Compound	Space group	Case	Method	Remark	Result
(112)-oriented scheelite-type LuVO4 surface	No. 88	O-terminated, with 2 O beneath, from the bulk band edges	HSE06 hybrid DFT	-	electron affinity 4.3 eV
chalcopyrite BeSnAs2	I-42d	(101) surface, ending in As over Sn, from the bulk band edges	HSE06 hybrid DFT	-	electron affinity 3.5 eV
(10-1)-oriented Ni7Si8 surface	No. 10	Ni2Si2-terminated, with 2 Si beneath	r2SCAN meta-GGA	-	work function 4.4 eV
GaTi3N2	No. 194	Cu at infinite dilution	r2SCAN meta-GGA	it replaces Ga; with a chemical potential of -0.75 eV for the replaced atom	heat of solution from its element 0.52 eV
Mo2SeS3	No. 156	Se-on-S antisite defect, 1b site (1/3, 2/3, 0.12), under the growth conditions most favorable for the defect	r²SCAN+rVV10 with HSE06 band edges	-	formation energy with Fermi level in mid gap -0.04 eV
MoN2	P63/mmc	interstitial H, in the growth that favours it most	r²SCAN with HSE06 band edges	-	formation energy with Fermi level at valence band top (charge +1) 2.28 eV; formation energy with Fermi level at valence band top (charge 0) 3.80 eV; formation energy with Fermi level at valence band top (charge -1) 5.88 eV
PaP2	P4/nmm	-	r2SCAN meta-GGA	-	energy of formation -1.2 eV/atom
CuAlCl4	No. 112	Mg substituting for Al	r²SCAN with HSE06 band edges	further charges may be stable	emission width at 300 K (electron capture at charge 0) 0.36 eV
(01-1)-oriented beta-BiTaO4 surface	-	O-terminated, with O and TaO beneath	r2SCAN meta-GGA	-	surface energy 1.1 J/m2
orthorhombic Si2N2O	No. 36	Zr diffusing interstitially, 2+ charge state, unpaired electrons: 2	HSE06 hybrid DFT	-	migration barrier (along [0 0 1]) 1.30 eV
zinc-blende InP	-	Zr diffusing interstitially, 4+ charge state	RPA+ on HSE06's orbitals	-	migration barrier (in all three dimensions) 2.44 eV
SrAu2SnSe4	I222	Sn on Sr's site, in the growth that favours it most	r²SCAN+rVV10 with HSE06 band edges	further charges may be stable	formation energy with Fermi level in mid gap 0.58 eV